CuAu-ordered Ga2SbAs (space group P-4m2, no. 115) was studied in DFT (PBEsol) (remark: doubtful), where its N(E) within ~0.4 eV of E_F equals 0.030 states/eV per atom.
Within DFT (PBE), a Hf_W center in TaWN2 (space group Pmm2, no. 25) (under +1% of biaxial strain in the (010) plane ({11-20} on the underlying hexagonal axes), 12.5% Hf) is found to have a N(E) within ~0.4 eV of E_F of 0.349 states/eV per atom.